[GGA-PBEsol] antifluorite CMg2, -1.2% uniaxial strain parallel to [001] (remark: without LO-TO splitting): ω_max(Γ) = 416 1/cm
[rev-vdW-DF2] Cs2AlGaS4 (C2), +1.2% biaxial strain in the (001) plane: conduction-band effective mass = 0.36 m0
[GGA-PBEsol] AlLi2Ti (#225): K0 = 62 GPa
[GGA-PBE] WMoO6 (P4/n), -2.25% uniaxial strain along [100], other dimensions held (remark: doubtful: the result may have an error that comes from the set-up or the analysis): conduction-band effective mass = 0.27 m0
[GGA-PBEsol] GaInN2 (#156), (0001) biaxial strain, ε = +1.5%: (0001) out-of-plane strain = -0.904 %
[PBE+D3(BJ)] AsHTe3 (#148), under an applied pressure of 1 GPa: a-axis lattice constant = 7.134 Å, c-axis length = 15.13 Å, mass density = 6.852 g/cm^3, mean nearest-neighbour (NN) spacing = 2.367 Å, distance from arsenic to the closest atom in its first coordination shell = 2.864 Å, distance from As to its farthest first-shell neighbor = 2.922 Å
[GGA-PBE] 18R-SZn (#160), relaxed from R3m polymorph 1: a-axis lattice constant = 3.849 Å, c-axis length = 56.64 Å, mass density = 4.007 g/cm^3, mean nearest-neighbour (NN) spacing = 2.358 Å, shortest Zn–X distance (X any atom) = 2.357 Å; vs experiment: a = 3.82, c = 65.52 Å (21R, hexagonal axes); SZn (phase not stated): density = 4.102 g/cm³
[r2SCAN meta-GGA] RhRu (#5), (010) biaxial strain, ε = -1%: atomic volume = 13.5 A^3/atom
[GGA-PBEsol] AsBiCaMg2 (#156): atomic volume = 26.1 A^3/atom
[GGA-PBEsol] HgSeTeZn (#160), under biaxial strain of -3% in the (10-10) plane, other dimensions fixed: E(ε) − E(0) = 20.45 meV/atom, average in-plane normal stress (+ tensile, − compressive) = -4.021 GPa
[GW (G₀W₀@LDA)] CdI2-type Se2Sn: calculated smallest valence-to-conduction band gap at the same k-point = 1.206 eV; vs experiment: smallest direct gap = 1.62 eV (CdI2 type, single crystal, 300 K, forbidden direct transitions, optical absorption edge)
[PET-OMat-S (machine-learned potential)] PtRu2Ni (P-6m2): C44 = 80.88 GPa, Voigt-Reuss-Hill Poisson ratio ν_VRH = 0.333, polycrystalline longitudinal elastic wave velocity vl = 5.330 km/s, polycrystalline transverse sound velocity = 2.667 km/s, θD from elastic constants = 373.0 K
[GGA-PBE] beta-Ti: density of states within about 0.2 eV of the Fermi energy = 2.319 states/eV per atom, ⟨vF⟩ = 2.970 10⁵ m/s
[GGA-PBEsol] Y3TaO7 (C2221): heat of formation = -3.53 eV per atom
[HSE06@PBE] Ga3Al2BN6 (Cm): calculated energy band gap = 4.36 eV
[rVV10] Hf3S4Se2 (#164): calculated smallest valence-to-conduction band gap at the same k-point = 1.321 eV